Calculated properties

Pu2BrCl4 (#166) by r2SCAN+U -> centroid of the occupied Cl 3p PDOS (EF = 0) -5.25 eV
BiLaS (#139) by r2SCAN+rVV10 -> centroid of the occupied Bi 6p PDOS (EF = 0) -2.57 eV, n(S 3p) per atom summed over filled states 4.6, centroid of the occupied S 3p PDOS (EF = 0) -3.27 eV
GaZr4C2Sb (#187) by r2SCAN meta-GGA -> centroid of the occupied C 2p PDOS (EF = 0) -3.28 eV, n(Sb 5s) per atom summed over filled states 1.6, centroid of the occupied Sb 5s PDOS (EF = 0) -10.02 eV, n(Sb 5p) per atom summed over filled states 3.5, centroid of the occupied Sb 5p PDOS (EF = 0) -3.62 eV
SnY3Se2 (#15) by r2SCAN+rVV10 -> centroid of the occupied Se 4p PDOS (EF = 0) -4.87 eV
Zr2V4Ge3C3 (C2/c) by r2SCAN meta-GGA -> centroid of the occupied Ge 4p PDOS (EF = 0) -3.82 eV, n(C 2p) per atom summed over filled states 3.3, centroid of the occupied C 2p PDOS (EF = 0) -4.22 eV
Y8CTe3S3 (#166) by r2SCAN+rVV10 -> centroid of the occupied Te 5p PDOS (EF = 0) -4.04 eV, n(S 3p) per atom summed over filled states 4.6, centroid of the occupied S 3p PDOS (EF = 0) -5.46 eV
Ni2GdCaP2 (#194) by r2SCAN meta-GGA -> centroid of the occupied P 3p PDOS (EF = 0) -3.59 eV
InMgAs (#166) by r2SCAN+rVV10 -> centroid of the occupied As 4p PDOS (EF = 0) -3.05 eV
U2CrS6 (#14) by r2SCAN meta-GGA -> centroid of the occupied S 3p PDOS (EF = 0) -2.90 eV
TiZrCS (#186) by r2SCAN meta-GGA -> centroid of the occupied S 3p PDOS (EF = 0) -5.10 eV
Ge5SbTe7 (#8) by r2SCAN+rVV10 -> centroid of the occupied Sb 5p PDOS (EF = 0) -3.58 eV, n(Te 5s) per atom summed over filled states 1.8, centroid of the occupied Te 5s PDOS (EF = 0) -11.20 eV, n(Te 5p) per atom summed over filled states 4.1, centroid of the occupied Te 5p PDOS (EF = 0) -2.80 eV
TlBeMnTe3 (Cmcm) by r2SCAN+rVV10 -> centroid of the occupied Te 5s PDOS (EF = 0) -11.09 eV, n(Te 5p) per atom summed over filled states 4.4, centroid of the occupied Te 5p PDOS (EF = 0) -2.60 eV
TaMn2Ag2S6 (#12) by r2SCAN meta-GGA -> centroid of the occupied S 3p PDOS (EF = 0) -3.56 eV
GaSnBi2 (P4/mmm) by r2SCAN+rVV10 -> centroid of the occupied Sn 5p PDOS (EF = 0) -3.29 eV, n(Bi 6s) per atom summed over filled states 1.9, centroid of the occupied Bi 6s PDOS (EF = 0) -10.79 eV, n(Bi 6p) per atom summed over filled states 3.0, centroid of the occupied Bi 6p PDOS (EF = 0) -3.02 eV
ScY3CSb2 (#71) by r2SCAN meta-GGA -> centroid of the occupied Sb 5s PDOS (EF = 0) -10.06 eV, n(Sb 5p) per atom summed over filled states 3.9, centroid of the occupied Sb 5p PDOS (EF = 0) -3.29 eV
InCu2TeS2 (#9) by r2SCAN meta-GGA -> centroid of the occupied Te 5s PDOS (EF = 0) -11.35 eV, n(Te 5p) per atom summed over filled states 4.5, centroid of the occupied Te 5p PDOS (EF = 0) -2.79 eV, n(S 3p) per atom summed over filled states 4.8, centroid of the occupied S 3p PDOS (EF = 0) -3.82 eV